Computed values

compound, symmetry, functional, hole mass (in the ab plane) [m_e], hole mass (along c) [m_e]
rhombohedral AuCrS2, "R-3m, No. 166", r²SCAN, 0.85, 0.49